Simulation summary

formula & symmetry & method & index of refraction (n) & birefringence Δn & observed \\
\hline
Cl₆MnNb & R3̄, No. 148 & HSE06, on the structure from r2SCAN+U, of the electrons alone, at long wavelengths & 2.001 & 0.041 & - \\
InO₃Y & P6₃cm, No. 185 & r2SCAN, of the electrons alone, at long wavelengths & 2.013 & 0.028 & - \\
SrP & P-62m & r2SCAN, of the electrons alone, at long wavelengths & 2.576 & 0.476 & - \\
B₂Fe & Pnma, No. 62 & r2SCAN, of the electrons alone, at long wavelengths & 5.511 & 0.652 & - \\
Co₂Mn₃O₈ & Pmn2₁, No. 31 & PBEsol+U, on the structure from r2SCAN+U, of the electrons alone, at long wavelengths & 2.888 & 0.517 & - \\
AsCdInS & Pca2₁, No. 29 & r2SCANh, of the electrons alone, at long wavelengths & 2.745 & 0.152 & - \\
orthorhombic perovskite CrO₃Sc & - & HSE06, on the structure from r2SCAN+U, of the electrons alone, at long wavelengths & 2.206 & 0.062 & - \\
GdO₆TaTi & P312, No. 149 & HSE06, of the electrons alone, at long wavelengths & 2.074 & 0.215 & - \\
O₄SiZr & I4₁/amd, No. 141 & HSE06, of the electrons alone, at long wavelengths & 1.919 & 0.058 & refractive index = 1.94 (zircon, at 589 nm, mean over optical directions), size of the birefringence = 0.055 (zircon, at 589 nm) \\
TaWO5 & P-1 & HSE06, on the structure from r2SCAN+U, of the electrons alone, at long wavelengths & 2.598 & 0.348 & - \\
La2ZnNiO6 & R-3 & r2SCAN+U, of the electrons alone, at long wavelengths & 2.840 & 0.030 & - \\